- adsorbate-free Rh(111), surface Rh atom (bonded to H and 9 Rh, and to N of the adsorbate; 0.1 Å above the adsorbate-free surface's top heavy atom) beside the adsorbed product of the step NH2* → NH* + H* (earlier: NH2 is adsorbed alone), coverage 1.01 × 10¹⁴ cm⁻²: r2SCAN ΔSCF on r2SCAN+rVV10 geometries (remark: the product may have lower forms) core-level Rh 3d5/2 binding energy (from the Fermi level, calibrated to one measured line) 307.19 eV, core-level Rh 3d5/2 binding-energy shift (relative to the substrate's own line) -0.03 eV, initial-state part of the Rh 3d5/2 shift (relative to the substrate's own line) -0.20 eV, final-state (screening) part of the Rh 3d5/2 shift (relative to the substrate's own line) 0.17 eV